compound	space group	system	theory	remark	isotropic HFCC of ²⁹Si [MHz]	anisotropic ²⁹Si hyperfine constant b (A∥ = a + 2b) [MHz]
diamond cubic Si	Fd-3m, no. 227	substitutional Ge paired with the Si self-interstitial, charge -1, spin 1/2, about Cs symmetry, nucleus: Si with 4 Si at 2.35 to 2.37 Å, 5.24 Å from the atom with the most spin, mean of 2 alike	DD-PBE0 on HSE06 geometries	probably depends on the cell's size; sensitive to the k-mesh; rough, as it's sensitive to the k-mesh; the isotropic part lacks core polarization	-4.37	-1.52